Computed values

According to LAK on r2SCAN geometries, an O atom (bonded to 4 In; 3.67 Å from the defect) at an O vacancy holding one H (charge -1; as H on metal; the missing O was bonded to 2 Ga and 1 Zn; nearest metals In at 2.0 Å, In at 2.1 Å, In at 2.4 Å, Ga at 2.8 Å and Ga at 3.5 Å) in amorphous InGaZnO4 (remark: such values missed their lab check; a learned potential made the glass; it may ionize in a larger cell; metals trap two of the electrons, and in HSE06 such forms are almost never as stable as charge +1) has a quadrupole coupling C_Q of ¹⁷O of -1.06 MHz.